Calculated properties

According to SCAN, TaIrAl$_{2}$ (P4/mmm) has a D(E) averaged from about 0.4 eV below to about 0.4 eV above E$_{F}$ of 0.234 states/eV per atom. At the r²SCAN level, a $\mathrm{Mn_{Nb}}$ center in beta-niobium hemicarbide (1/18 substitution) shows a ΔE$_{sub}$ of 1.4 eV. According to DFT-LDA, a $\mathrm{S_{i}}$ (q = 0) center in Mg$_{2}$OS (Pmmn) (32 atoms per supercell) has a calculated largest energy gap near the Fermi level of 2.784 eV and a calculated E$_{gap}$ (HOMO-LUMO) of 2.784 eV. According to GGA-PBEsol, Nb$_{3}$AgHg (Fmm2) has a S-wave velocity of the polycrystalline material of 2.287 km s⁻¹ and a Debye temperature Θ$_{D}$ from the average sound velocity of 292.5 K. At the HSE level, Rb$_{2}$TlBr$_{3}$ (Immm) shows a calculated energy gap of 4.6 eV. According to GGA-PBEsol, a $\mathrm{F_{O}}$ center (site 3 of 3) in Ca$_{3}$Cu$_{2}$O$_{5}$ (Immm) (with 20% fluorine) has a D(E) averaged from about 0.4 eV below to about 0.4 eV above E$_{F}$ of 0.172 states/eV per atom. At the GGA-PBEsol level, a (10$\bar{1}$1)-oriented BaCa$_{2}$Mg$_{2}$Sn$_{2}$ surface (R$\bar{3}$m) (13.0 Å slab) shows a calculated energy gap of 0.0 eV. At the GAM level, a $\mathrm{V_{Pt}}$ (q = 0) center in Co$_{2}$PtNi (P4/mmm) (32 atoms per supercell) shows a D(E) averaged from about 0.4 eV below to about 0.4 eV above E$_{F}$ of 1.217 states/eV per atom, a spin polarisation in the vicinity of the Fermi level of -76.48 %, a total magnetic moment per cell of 39.31 μB and a maximum local spin moment of 1.987 μB. At the GGA-PBEsol level, Co substituting for Zn in ZnAl2O4 spinel (Fd-3m) (1 in 4) shows a total magnetic moment per cell of 3 μB and a maximum local spin moment of 2.413 μB. According to PET-MAD-S 1.6 (machine-learned potential), a $\mathrm{v_{V}}$ (q = 0) center in TaVMoRu (P4mm) (32-atom supercell, elemental reference states) has an energy of formation of 3.2 eV. According to vdW-DF-cx, the (001) surface of CaMg3Zn (P21/m) (7.8 Å film) has a specific surface energy of 1.0 J m-2. According to GGA-PBEsol, Sc3SbTe2 (C2/c) has an atomic volume of 25 Å³ per atom. At the MACE-MPA-0 (machine-learned potential) level, the (11$\bar{2}$0) surface plane of WN$_{2}$ (tungsten dinitride) (P6$_{4}$22) (12.6 Å slab) shows a specific surface energy of 2.1 J m-2. At the PET-OMAD-S (machine-learned potential) level, TaWMo (I4mm) shows an atomic volume of 16 Å³ per atom. According to vdW-DF-cx, a (110)-oriented K$_{2}$Li$_{2}$SnTe$_{4}$ surface (Fmm2) (17.3 Å slab) has an electron affinity (EA) of 4.3 eV. According to GGA-PBEsol, Ta3VMn2Os2 (I4mm) has an atomic volume of 14 Å³ per atom. At the r²SCAN level, Zr$_{2}$W$_{2}$C$_{3}$ (R$\bar{3}$m) shows a lattice parameter a of 3.162 Å and a c-axis lattice parameter of 30.72 Å. At the HSE level, a (100)-oriented TiNi$_{5}$Cu$_{2}$ surface (I4/mmm) (5.4 Å slab) shows a D(E) averaged from about 0.2 eV below to about 0.2 eV above E$_{F}$ of 0.382 states/eV per atom. At the GGA-PBEsol level, InSn2Sb (I-42d) shows a lattice parameter a of 6.537 Å, a c-axis lattice parameter of 13.07 Å, a crystallographic density D$_{x}$ of 5.637 g/cc, a ⟨d$_{NN}$⟩ of 2.816 Å and a smallest interatomic separation of 2.802 Å. According to GGA-PBEsol, a (10$\bar{1}$0)-oriented Zr$_{3}$Ir$_{2}$PdAl$_{3}$ surface (P$\bar{6}$2m) (6.2 Å slab) has a work function of 3.8 eV. At the vdW-DF-cx level, the (11-20) surface of KLiHgF6 (P312) (5.4 Å film) shows an electron affinity (EA) of 7.5 eV. According to r²SCAN, BaCaCdAsBi (Cmc2$_{1}$) has an atomic volume of 32 Å³ per atom. According to HSE, As substituting for N (next to 3 Be and 1 P) in Be2PN3 (Cmc21) (1 in 18) (remark: doubtful: two programs disagree under PBEsol) has a ΔE$_{sub}$ of 6.6 eV. At the PET-OMat-S (machine-learned potential) level, a $\mathrm{Sn_{Nb}}$ (q = 0) center in NbNiSn (P6$_{3}$/mmc) (36-atom supercell, elemental reference states) shows an energy of formation of 0.9 eV.